Computed values

Crystal  Case  Functional  Remark  Log10 of the net rate per site in s⁻¹, ignoring competing reactions (150 °C)  Log10 of the net rate per site in s⁻¹, ignoring competing reactions (250 °C)  Log10 of the net rate per site in s⁻¹, ignoring competing reactions (350 °C)
clean (110) facet of Cu  reaction [C4H9S]* + HfCl4 → Cl* + [C4H9S]HfCl3 at a full inhibitor layer of butanethiol (bound by BuSH → C4H9S* + ½ H2; 5.6 per nm²), 1.08 nm² periodic slab, gas held at 10 Pa  transition-state theory on optB88-vdW//r2SCAN+rVV10  not checked against measurements; from a constrained structure, not a true saddle; the top may be a constrained point on the way into the layer; with estimated vibrations  -19.2  -15.7  -13.2